transition-state theory on RPBE with r2SCAN+rVV10's prefactor predicts that a single Ti atom adsorbed on the W(110) surface at a biaxial tensile strain of 1.5% (remark: not checked against measurements) has a rate constant k_hop(25 °C) per path, easiest direction of 20000 s⁻¹, a rate constant k_hop(100 °C) per path, easiest direction of 870000 s⁻¹, a rate constant k_hop(250 °C) per path, easiest direction of 6.5e+07 s⁻¹ and a rate constant k_hop(400 °C) per path, easiest direction of 7.2e+08 s⁻¹. harmonic transition-state theory on optB88-vdW//rev-vdW-DF2 gives the reaction Ru(Me-amd)2(CO)2* → Ru(Me-amd)2(CO)* + CO* on Ru(10-15) precovered with 5.9 Si per nm² (1.69 nm² cell, Me-amd: N,N'-dimethylacetamidinate) (remark: the same calculation in rev-vdW-DF2 missed its lab check on clean surfaces' barriers; an adsorbed state may be short-lived; no saddle, as the path falls straight to the products; may be too fast, as any rise to the separated fragments isn't counted) a log10 kf(200 °C) in s⁻¹ of 12.3, a log10 kf(300 °C) in s⁻¹ of 12.4 and a log10 kf(400 °C) in s⁻¹ of 12.5. binary-encounter-Bethe (BEB) theory on G0W0 levels//ωB97X-D3(BJ) gives gaseous HCOOH (name: formic acid) (remark: not checked against measurements) a Maxwell-averaged electron ionisation rate coefficient ⟨σv⟩ at Te = 2 eV of 4.5e-17 m³/s, a Maxwell-averaged electron ionisation rate coefficient ⟨σv⟩ at Te = 3 eV of 5e-16 m³/s, a Maxwell-averaged electron ionisation rate coefficient ⟨σv⟩ at Te = 5 eV of 4.3e-15 m³/s and a Maxwell-averaged electron ionisation rate coefficient ⟨σv⟩ at Te = 10 eV of 2.8e-14 m³/s. r2SCAN+rVV10 gives zinc-blende GaN doped with 18.8% Ca on the cation sublattice and compensated by 6.25% vacancies on the N sublattice (σ = 0, single SQS configuration, Ga₃₉Ca₉N₄₅) a unit-cell volume per cation site of 24.58 Å3.